Sn substituting for As in BiAsSe (Pnma) (1 in 8) was studied in optB86b-vdW (remark: doubtful: it includes the strain energy of another functional's geometry), where its substitution energy equals 0.2 eV.